{"compound": "monoclinic WCo3La4O12", "space_group": "P21/c, monoclinic", "method": "r²SCAN+U", "bulk elastic modulus [GPa]": 140}
{"compound": "monoclinic Ga2Ge2O7", "space_group": "C2/c, monoclinic", "method": "r2SCAN meta-GGA", "E_form [eV per atom]": -1.91}
{"compound": "AcNi2As2", "space_group": "Pnma", "system": "(010) surface, no spin", "method": "GGA-PBEsol", "E_surf [J/m2]": 1.19}
{"compound": "rhombohedral BiSbSe3", "space_group": "R3m, rhombohedral", "system": "neutral Sb-site vacancy", "method": "r²SCAN+rVV10", "change in total supercell magnetisation on introducing a vacancy [Bohr magnetons]": 0.00}
{"compound": "NaSrSmO3", "space_group": "Imm2", "system": "(010) surface", "method": "r2SCAN meta-GGA", "E_surf [J/m2]": 0.71}
{"compound": "tetragonal AuSrKTe", "space_group": "P4/mmm, tetragonal", "method": "HSE06 hybrid DFT", "calculated band gap Eg [eV]": 2.37}
{"compound": "orthorhombic Ti2Ac2O7", "space_group": "Cmc21, orthorhombic", "method": "r2SCAN meta-GGA", "density [g/cm3]": 7.51, "cohesion energy [eV per atom]": 6.94}
{"compound": "K2BeTiO4", "space_group": "I-4", "method": "r²SCAN+rVV10", "cell volume per atom [Å^3/atom]": 13.8}